{"formula": "clean Ru(0001) vs. amorphous SiO2 with 4.1 OH/nm²", "case": "initial uptake of RuO4 after the inhibitor acetylacetone (enol) (100 Pa; a full layer wherever it stays), precursor pressure of 10 Pa", "xc": "transition-state theory on r2SCAN+rVV10 (no better than guessing on published processes)", "remark": "this method missed its lab check on sticking probabilities; first steps on ideal surfaces, not a film's selectivity; one patch of a glass that a learned potential made; the limits are for a further step that takes 1 s or no time; the slab has a lower form; this approach missed its lab check on selectivity; uptake on Ru(0001) may be too high", "lower limit of log10 of the uptake-rate ratio Ru(0001)/SiO2 at 150 °C": 11.3, "lower limit of log10 of the uptake-rate ratio Ru(0001)/SiO2 at 250 °C": 10.0, "lower limit of log10 of the uptake-rate ratio Ru(0001)/SiO2 at 350 °C": 9.1, "upper bound of log_10(r_Ru(0001)/r_SiO2), r = uptake rate, at 150 °C": 23.4, "upper bound of log_10(r_Ru(0001)/r_SiO2), r = uptake rate, at 250 °C": 22.0, "upper bound of log_10(r_Ru(0001)/r_SiO2), r = uptake rate, at 350 °C": 21.1}